Simulation summary

NbRhPt4 (Cmmm), (110) surface, ending in half a plane of Rh over Pt; r2SCAN meta-GGA; surface energy σ: 2.42 J m-2
ordered Hf₀.₅Zr₀.₅O₂ (Pc), Si–Ta defect pair (Si_Hf–Ta_Hf), ordered mixed crystal; HSE06 hybrid DFT (remark: some electrons of Si_Hf–Ta_Hf(-4) may be the host's own; Si_Hf–Ta_Hf(-4) may not be converged); metastable charge-state transition level (3-/4-) referenced to the VBM: 5.32 eV; metastable charge-state transition level (3-/4-) under the CBM: 0.27 eV